Simulation summary

Calculations on TaNiSb in P6_3/mmc with GGA-PBEsol yield a bulk elastic modulus of 184 GPa. With PET-MAD-S 1.6+D3(BJ) (machine-learned potential), we obtain for Cu2ZnSnSe2S2 in Pmn2_1 a transverse elastic wave velocity in the polycrystal of 2.232 km/s and a Debye temperature ΘD from the average sound velocity of 269.8 K. With HSE, we obtain for CdSc3Ag2 in P4/mmm a density of states within about 0.2 eV of the Fermi energy of 0.521 states/eV per atom. With HSE12, we obtain for platinum digermanide in Pnnm (+3.6% uniaxial strain along [001], other dimensions held) a density of states within about 0.2 eV of the Fermi energy of 0.278 states/eV per atom, a ΔE vs. the undeformed cell of 10.75 meV per atom and a uniaxial stress (+ tensile, − compressive) of 4.793 GPa. Calculations on ZrNbSe4 in P2/m with r2SCAN+D3(BJ) yield a volume of 23.5 A^3/atom. With SCAN0, we obtain for Sn2Ge3Se2Te3 in R3m a calculated minimum direct band gap of 1.342 eV. Calculations on SnSbSe3 in R-3 with mTASK yield a calculated minimum direct band gap of 0.221 eV. Calculations on As3PS6 in P2_1 with r2SCAN+D3(BJ) yield an effective mass of electrons of 1.28 m_e. Calculations on SrRuTeO6 in P312 with MACE-MPA-0+D3(BJ) (machine-learned potential) yield a stiffness matrix element C44 of 36.78 GPa, a ν_VRH of 0.307, a polycrystalline longitudinal sound velocity of 5.125 km/s, a transverse elastic wave velocity in the polycrystal of 2.706 km/s and a Debye temperature ΘD from the average sound velocity of 369.9 K. Calculations on CsAgCdO2 in C2/m with GGA-PBEsol yield a volume of 20.9 A^3/atom. Calculations on SrAgBi in I41md (at 2 GPa) with r²SCAN yield a lattice constant a of 4.636 Å, a lattice parameter c of 16.85 Å, a calculated density of 7.419 g/cm3, a mean NN distance of 3.009 Å, a shortest Bi–neighbor distance in the first coordination shell of 2.738 Å and a first-shell Bi bond distance (max.) of 2.754 Å. With BEEF-vdW, we obtain for In2Sc2AlN5 in R3m a hole conductivity effective mass (directional harmonic mean) of 0.601 m_e.